| Formula | Symmetry | Case | Theory | Vacuum work function [eV] |
|---|---|---|---|---|
| Ti2GeSi3 | C2 | (100) surface, 6.4 Å film | GGA-PBE | 4.22 |
| (110)-oriented η-AuSn4 surface | Ccce | 11.5 Å thick | r2SCAN+rVV10 | 4.28 |
| (0001)-oriented PrH3O3 surface | P63/m | 3.7 Å thick | GGA-PBE | 2.43 |
| CoPd | P-3m1 | (10-10) surface, 4.5 Å film | vdW-DF2 | 5.03 |